Computed values

gaseous CHF2, name: difluoromethyl radical by binary-encounter-Bethe (BEB) theory on G0W0 levels//ωB97X-D3(BJ) (remark: not checked against measurements) -> electron-impact ionization rate coefficient (Maxwellian electrons, kT = 2 eV) 4e-17 m³/s, electron-impact ionization rate coefficient (Maxwellian electrons, kT = 3 eV) 3.6e-16 m³/s, electron-impact ionization rate coefficient (Maxwellian electrons, kT = 5 eV) 2.9e-15 m³/s, electron-impact ionization rate coefficient (Maxwellian electrons, kT = 10 eV) 2e-14 m³/s
clean tetragonal W2N(001) with the β-Mo2N structure, ordered monolayer of the carboxylic acid C9H18O2 (R-COOH → RCOO* + ½ H2, R = octyl), grafting density 3.64 molecules/nm², 2 per simulation cell by optB88-vdW on rev-vdW-DF2 geometries (remark: not checked against measurements; the uncoated surface has a lower, rebuilt form) -> reaction energy per molecule (from the uncoated surface and the gas, negative if favourable) -3.63 eV
the aqueous cleavage of the Mo-O bond of MoO2(OH)-OMoO2OH (a cluster model of MoO3) by H2PO4⁻, 3 further explicit waters, etchant at 1 mol/L, an alternative to the lowest path found, a path on which the metal first binds the new group by ωB97M-V/SMD//B3LYP-D4 (remark: this method missed its lab check; the vibrations don't confirm a saddle; the metal has fewer neighbors than in many solids, so may react far more easily than its film; the metal may hold too few waters; ωB97M-V's barriers on metals are below measured ones; forms with a further bridge, which can be much lower, were left out) -> Gibbs energy barrier at 25 °C (largest rise from the reactants or any minimum reached first) 34.9 kJ/mol
NH2-terminated α-cristobalite SiO2(101) (4.9 groups per nm²), reaction N-H* + SiH(NMe2)3 → N-SiH(NMe2)2* + HNMe2 (first ligand exchange), computational cell spanning 1.63 nm^2 by rev-vdW-DF2//r2SCAN+rVV10 (remark: not checked against measurements; the surface is metastable, as it has a lower form) -> adsorption energy before reaction (negative if bound) -0.77 eV, reaction energy (from the separated reactants to the separated products) -0.29 eV, reaction energy (from the separated reactants to the separated products, at the best site found) -0.44 eV, reaction energy (from the separated reactants to the adsorbed products, before desorption) -0.74 eV, desorption energy of the gaseous product 0.44 eV